- MgZn5O6 [R3]: DFT-PBEsol elastic stiffness coefficient c13 106.2 GPa, elastic stiffness coefficient c33 204.5 GPa, elastic stiffness coefficient c44 37.29 GPa, isotropic Poisson ratio (VRH) 0.369, speed of sound (longitudinal, polycrystalline) 6.108 km s⁻¹, aggregate shear-wave velocity VS 2.785 km s⁻¹
- InGaS₂ [No. 160]: PBE+D3(BJ) elastic stiffness coefficient c13 12.28 GPa, elastic stiffness coefficient c33 38.07 GPa, elastic stiffness coefficient c44 10.38 GPa
- IrCoSi₂ [No. 123]: DFT-PBE elastic stiffness coefficient c13 209.3 GPa, elastic stiffness coefficient c33 293.5 GPa, elastic stiffness coefficient c44 80.97 GPa, isotropic Poisson ratio (VRH) 0.402
- Zr₂CN [No. 123]: DFT-PBE elastic stiffness coefficient c13 107.0 GPa, elastic stiffness coefficient c33 497.6 GPa, elastic stiffness coefficient c44 160.1 GPa, Drude plasma energy ħω_p averaged over directions 5.988 eV, bare in-plane plasma frequency ωp,ab 5.851 eV, unscreened plasma frequency along c 6.254 eV
- Zn2SeTe [P3m1]: DFT-PBE elastic stiffness coefficient c13 26.34 GPa, elastic stiffness coefficient c33 95.90 GPa, elastic stiffness coefficient c44 19.77 GPa, isotropic Poisson ratio (VRH) 0.291, speed of sound (longitudinal, polycrystalline) 3.883 km s⁻¹, aggregate shear-wave velocity VS 2.109 km s⁻¹
- W₂Se₃Te [No. 164]: PBE+D3(BJ) elastic stiffness coefficient c13 13.64 GPa, elastic stiffness coefficient c33 69.03 GPa, elastic stiffness coefficient c44 24.34 GPa, isotropic Poisson ratio (VRH) 0.187
- B3PAsSb [P3m1]: DFT-PBE elastic stiffness coefficient c13 37.36 GPa, elastic stiffness coefficient c33 312.2 GPa, elastic stiffness coefficient c44 101.0 GPa, isotropic Poisson ratio (VRH) 0.154, Vickers hardness HV from an empirical formula 16.83 GPa, speed of sound (longitudinal, polycrystalline) 7.456 km s⁻¹
- bct Sn [I4/mmm]: PBE+D3 elastic stiffness coefficient c13 46.93 GPa, elastic stiffness coefficient c33 46.49 GPa, elastic stiffness coefficient c44 18.89 GPa, isotropic Poisson ratio (VRH) 0.430, speed of sound (longitudinal, polycrystalline) 2.833 km s⁻¹, aggregate shear-wave velocity VS 0.994 km s⁻¹; vs lab value: Sn (I41/amd): Poisson's ratio = 0.33 (293 K, annealed), longitudinal speed of sound = 3.32 km/s (293 K, isotropic solid), transverse speed of sound = 1600 m/s (298 K, approximate typical value)
- CaFeO₂ [No. 123], on the lattice of CaCuO2: DFT-PBEsol elastic stiffness coefficient c13 48.95 GPa, elastic stiffness coefficient c33 166.4 GPa, elastic stiffness coefficient c44 56.97 GPa, largest on-site spin moment 2.728 μ_B, isotropic Poisson ratio (VRH) 0.224, speed of sound (longitudinal, polycrystalline) 6.982 km s⁻¹
- In₂AlP₂As [No. 119]: DFT-PBEsol elastic stiffness coefficient c13 53.95 GPa, elastic stiffness coefficient c33 95.52 GPa, elastic stiffness coefficient c44 43.43 GPa
- GaAl₄PAs₄ [No. 160]: DFT-PBE elastic stiffness coefficient c13 33.34 GPa, elastic stiffness coefficient c33 139.7 GPa, elastic stiffness coefficient c44 36.67 GPa, isotropic Poisson ratio (VRH) 0.249, Vickers hardness HV from an empirical formula 6.268 GPa, speed of sound (longitudinal, polycrystalline) 5.816 km s⁻¹
- CdHgZnS₃ [No. 156]: DFT-PBE elastic stiffness coefficient c13 38.85 GPa, elastic stiffness coefficient c33 104.0 GPa, elastic stiffness coefficient c44 17.23 GPa, isotropic Poisson ratio (VRH) 0.344, speed of sound (longitudinal, polycrystalline) 3.898 km s⁻¹, aggregate shear-wave velocity VS 1.900 km s⁻¹